DFT results

WC run on Ba6Pt2Au(10-10) (space group P-31m), 13.7 Å film finished: average DOS within approximately ±0.2 eV of the Fermi level = 0.599 states/eV per atom
r2SCAN run on MnCu2Al Heusler alloy(110), 6.2 Å film finished: average DOS within approximately ±0.2 eV of the Fermi level = 0.408 states/eV per atom, largest single-site spin moment (m_max) = 4.178 μ_B
HSE06 run on Hf3Se(110) (space group Cmcm), 10.1 Å film finished: average DOS within approximately ±0.2 eV of the Fermi level = 0.666 states/eV per atom
HISS run on Pt5Ge2 (space group C2/c), (110) surface, 9.9 Å film finished: average DOS within approximately ±0.2 eV of the Fermi level = 0.355 states/eV per atom
LDA run on LaY5Sb6(010) (space group C2/m), 13.1 Å film finished: average DOS within approximately ±0.2 eV of the Fermi level = 0.297 states/eV per atom
HSE06 run on MoAl2(001) (space group Cmcm), 5.5 Å film finished: average DOS within approximately ±0.2 eV of the Fermi level = 0.616 states/eV per atom
HSE06 run on B19′ TiPd(010), 6.8 Å film finished: average DOS within approximately ±0.2 eV of the Fermi level = 0.942 states/eV per atom
HISS run on Zr6GeBi2(10-10) (space group P-62m), 19.8 Å film finished: average DOS within approximately ±0.2 eV of the Fermi level = 0.443 states/eV per atom